{"compound": "α-cristobalite SiO2(101) surface with 4.9 single silanols/nm²", "system": "etch step (*NH)SiF(CH3)2 + H2O(g) → *NH2 + SiF(CH3)2(OH)(g) (H2O breaking the last Si-N back bond), 1.63 nm² cell", "method": "r2SCAN+rVV10", "position of the slab's highest filled level prior to reaction, with the vacuum level set to zero [eV]": -7.14, "vacuum-aligned LUMO level of the starting slab [eV]": -1.13, "highest occupied orbital energy ε_HOMO of the slab relative to E_vac (post-step, any volatile product removed) [eV]": -7.45, "slab LUMO energy vs. vacuum after reaction, with any gas-phase product removed [eV]": -1.42}